Computed values

Si(CF3)3(g) dissociating to Si(CF3)2(g) and CF3(g) by ωB97M-V//ωB97X-D3(BJ) (remark: not checked against measurements) → bond dissociation energy (BDE) at 0 K 2.23 eV
rock salt AlN with Mg on 25% of the cation sites and Mo on 8.33% of the cation sites, stress-free, one quasi-random Al32Mg12Mo4N48 cell by r2SCAN+rVV10 (remark: not checked against measurements) → cell parameter a 4.138 Å
gas-phase dissociative electron attachment e⁻ + Zr(OMe) → Zr + OCH3⁻ by PBE0-D3(BJ)//ωB97X-D3(BJ) (remark: not checked against measurements; an atom's spin-orbit lowering may be too small) → minimum energy thermochemically required for the reaction at 0 K 3.33 eV
native molybdenum oxide, modeled as amorphous MoO3 with 4.1 OH groups per nm², compared with amorphous SiO2 with 4.1 OH groups per nm², initial uptake of tricarbonyl(trimethylenemethane)ruthenium with no inhibitor, precursor at 10 Pa by transition-state theory on rev-vdW-DF2//r2SCAN+rVV10 (no better than guessing on published processes) (remark: this method missed its lab check on sticking probabilities; first steps on ideal surfaces, not a film's selectivity; one patch of a glass that a learned potential made; the limits are for a further step that takes 1 s or no time; the reference surface relaxed to a lower form; the slab has a lower form; this approach missed its lab check on selectivity; uptake on oxidised Mo may be too low) → lower limit of log10 of the uptake rate on oxidized Mo over that on SiO2 at 250 °C -0.1, lower limit of log10 of the uptake rate on oxidized Mo over that on SiO2 at 350 °C -2.0, upper bound on log10(rox-Mo/r_SiO2) at 250 °C 4.0, upper bound on log10(rox-Mo/r_SiO2) at 350 °C 5.6
Si-doped, O-deficient polar orthorhombic Pca2_1 ZrO2 with Si on 3.12% of cation sites and uncompensated vacancies on 3.12% of O sites, stress-free, one quasi-random Zr31SiO62 cell by HSE06 hybrid DFT (remark: not checked against measurements) → calculated band gap (counting any defect levels) 1.91 eV
amorphous 5:1:6 indium-gallium-zinc oxide, Zn atom (bonded to 5 O at 1.93 to 2.41 Å), defect-free, quenched sample 4 by HSE06 on r2SCAN geometries (remark: such values missed their lab check; a learned potential made the glass) → C_Q(⁶⁷Zn) -19.0 MHz
MeCHO adsorbed on amorphous Si2N2O with 1.7 NH2, 3.4 OH and 3.4 NH per nm², coverage 0.85 per nm², intact by r2SCAN+rVV10 (remark: one small patch, and a learned potential made the glass; the surface is metastable, as it has a lower form; at best metastable, as a reacted form is lower in r2SCAN+rVV10) → Bader net charge on the adsorbed molecule or its fragments -0.43 e, VL shift upon adsorption -0.33 eV
amorphous Al2O3 with 7.2 OH per nm², F atom (bonded to Mo, and to Al of the surface) of intact adsorbed MoF6, coverage 0.90 per nm² by r2SCAN ΔSCF on r2SCAN+rVV10 geometries (remark: its lab check passed, but had no case like this; one small patch, and a learned potential made the glass; the surface is metastable, as it has a lower form; includes a rearrangement of the slab; at best metastable, as a reacted form is lower; a bond of the surface opens) → F 1s BE (vs. E_vac of the adsorbate-free surface, one-point calibration to experiment) 690.39 eV
gas-phase reaction Mn(CF3)(CO)5 → Mn(CO)5 + CF3 by CCSD(T)//PBE0-D3(BJ) (remark: a large T1 diagnostic) → bond dissociation enthalpy at 298 K 258.1 kJ mol⁻¹
the reaction AlH2(iPr-amd)* → AlH2* + iPr-amd* on Al-terminated θ-CuAl2(001), iPr-amd: N,N'-diisopropylacetamidinate by optB88-vdW//rev-vdW-DF2 (remark: the same calculation in rev-vdW-DF2 missed its lab check; the barrier may be too low, as DFT didn't follow the whole path; DFT didn't follow the whole path) → intrinsic activation energy of the surface step, from the adsorbed reactant 0.80 eV, energy of the activated complex relative to the reactant in the gas phase -1.10 eV
Mo(110) with 25% of its top-layer atoms replaced by Zr by RPBE (remark: the added element's arrangement is assumed) → work function 4.12 eV
monoclinic HfO2, point defect P_O, on the O site with 3 Hf neighbours at a mean 2.08 Å, net spin 1 μB at charge 0 and 0 μB at charge -1 by r2SCAN meta-GGA (remark: one charge is never the lowest (negative U)) → mass-weighted structural difference ΔQ = (Σ mi ΔR_i²)^½ between charge states 0 and -1 2.14 amu^½ Å, maximum displacement of any atom between the q = 0 and q = -1 geometries 0.15 Å